We ran r²SCAN+rVV10 on a Ru atom (bonded to 8 C) of intact adsorbed RuCpEt(CO)2 on hydroxylated monoclinic HfO2 (-111) facet with 2.3 terminal OH and 2.3 μ-OH groups per nm² (at a coverage of 0.76/nm²) and found that its smallest bonded Ru–C distance is 1.82 angstrom, its longest Ru-C bond distance is 2.30 angstrom and its Δz above the uppermost heavy atom of the adsorbate-free surface is 2.5 angstrom.